Crystal  Space group  Theory  Result
In15Bi  P-6m2, no. 187  DFT-r2SCAN  formation energy 0.0 eV per atom
In4As3Se  I-42m  r2SCAN+rVV10  band centre from the Fermi level (filled shells, As 4p) -4.08 eV; electrons per atom (filled shells, Se 4p) 4.4; band centre from the Fermi level (filled shells, Se 4p) -4.79 eV